DFT results

[DFT-LDA] SnGeSi₄ [I4̄m2, No. 119], (001) in-plane biaxial strain of -1.5% (remark: doubtful: the gap is so narrow that the bands may be crossed or inverted): computed band gap = 0.1 eV
[HISS] Sn₄SiGe₃ [Cm, No. 8]: computed band gap = 0.3 eV
[r2SCAN meta-GGA] TiWV₂Ge₂ [P4mm, No. 99]: formation energy = -0.3 eV/atom
[DD-RSH-CAM] chalcopyrite CdGeP₂, uniaxial strain ∥ [001]: -1.5%: computed band gap = 1.7 eV [experiment: CdGeP2 (chalcopyrite, I-42d): band gap = 1.72 eV (300 K, direct, undoped)]
[GGA-PBEsol] Zn₄OTe₃ [P4̄3m, No. 215], (001) in-plane biaxial strain of +1.5% (remark: doubtful): density of states within about 0.2 eV of the Fermi level = 0.236 states/eV per atom
[PET-OMat-S (machine-learned potential)] Ge₄STe₃ [C2/m, No. 12]: shear modulus (Hill average) = 30.30 GPa, Young's modulus (Hill average) = 75.06 GPa, Poisson's ratio (Hill average) = 0.238, longitudinal speed of sound in a polycrystal = 3.903 km/s, transverse speed of sound in a polycrystal = 2.287 km/s, elastic Debye temperature = 257.3 K
[r2SCAN+rVV10] SnO [P6₃mc, No. 186]: density = 6.750 g/cm³, mean distance to the nearest neighbour = 2.208 Å, lattice constant a = 3.628 Å, lattice constant c = 11.63 Å, mean distance from the O site to its 3 nearest neighbours = 2.212 Å [experiment: SnO (P4/nmm): density = 6.53 g/cm³ (specific gravity)]
[GGA-PBEsol] Mg2SSe [R-3m]: computed smallest direct gap = 2.701 eV
[HSE06 hybrid DFT] NaLi₂V₃O₆ [Cm, No. 8]: volume = 9 Å³/atom
[r2SCAN meta-GGA] Sc₂S [P4/nmm, No. 129], (100) in-plane biaxial strain of +1.5%, no out-of-plane cell relaxation (remark: without LO-TO splitting): highest zone-center phonon = 335 cm-1
[r2SCAN meta-GGA] SrCa2Ga [P4/mmm]: resistivity times mean free path, ρλ (along c) = 14.50 10⁻¹⁶ Ω m²
[GGA-PBEsol] Ba2SrBr6 [P-62m]: electron effective mass = 0.51 m_e
[r2SCAN meta-GGA] SnSiC [P-3m1], -3% uniaxial strain along [1-100]: volume = 18 Å³/atom
[HISS] LiPd2In [Fm-3m] (remark: without LO-TO splitting): highest zone-center phonon = 349 cm-1
[B1WC] AgSbSe [Pnma, No. 62] (remark: doubtful: the gap is so narrow that the bands may be crossed or inverted): computed band gap = 0.1 eV
[r2SCAN+SOC] La3LuS6 [P3m1]: hole mass (harmonic mean over directions) = 0.549 m_e